Mg2NiH4 in P-42m, No. 111 was studied in r2SCAN, where its formation energy equals -0.17 eV per atom.
Within HSE06, SrLuCuTe3 in Pnma, No. 62 is found to have a formation energy of -1.38 eV per atom.
LiTiPdGa in F-43m, No. 216 was studied in r²SCAN+rVV10, where its formation energy equals -0.60 eV per atom.
AuSeBr in P21/c was studied in r²SCAN+D4, where its formation energy equals -0.17 eV per atom.
Cr2Th3P2O4 in I4/mmm, No. 139 was studied in r2SCAN, where its formation energy equals -2.74 eV per atom.
Ti5MoCu2 in I4/mmm was studied in PBE, where its formation energy equals -0.07 eV per atom.
Ti3Fe3C in P4/nmm was studied in r2SCAN, where its formation energy equals -0.35 eV per atom.
CaZnSn in F-43m, No. 216 was studied in r2SCAN, where its formation energy equals -0.53 eV per atom.
Er2O2(SO4) in I-42m was studied in r2SCAN, where its formation energy equals -2.92 eV per atom.
Within r2SCAN, NaV2O4 in P2_1/m, No. 11 is found to have a formation energy of -2.52 eV per atom.
Within r2SCAN, SrLaMgRuO6 in Pc, No. 7 is found to have a formation energy of -2.69 eV per atom.
Within PBE, MgAl2B6 in P6/mmm, No. 191 (no spin) is found to have a formation energy of -0.11 eV per atom.
Sr2ZnOsO6 double perovskite was studied in r2SCAN, where its formation energy equals -2.15 eV per atom.
Cs3CoFeO5 in P2_1/m, No. 11 was studied in r²SCAN+U, where its formation energy equals -1.50 eV per atom.
MnIr3Al2 in P-3m1, No. 164 was studied in r2SCAN, where its formation energy equals -0.86 eV per atom.
Within r²SCAN+U, LiV4O5 in Pm, No. 6 is found to have a formation energy of -2.25 eV per atom.
Na2Mg3C6Cl8 in C2/m, No. 12 was studied in r²SCAN+rVV10, where its formation energy equals -1.48 eV per atom.
Within r2SCAN, SnH4 in C2/c, No. 15 is found to have a formation energy of 0.25 eV per atom.
Ni2B in I4/mcm, No. 140 was studied in PBE, where its formation energy equals -0.29 eV per atom. When Ni2B (I4/mcm) is measured, the formation enthalpy is -63.8 kJ/mol (tetragonal, 298 K).
Within r2SCAN, Mn2CoNiGe2 in P-6m2, No. 187 is found to have a formation energy of -0.25 eV per atom.
Within r2SCAN, YFe8Ni4 in I4/mmm, No. 139 is found to have a formation energy of -0.11 eV per atom.
Ag6Mg3F10 in Cmmm, No. 65 was studied in r2SCAN, where its formation energy equals -2.25 eV per atom.
Within r2SCAN, CaZnSi in P6_3/mmc, No. 194 is found to have a formation energy of -0.53 eV per atom.
Within HSEsol, K2Ag3InTe4 in P4_2/nnm, No. 134 is found to have a formation energy of -0.60 eV per atom.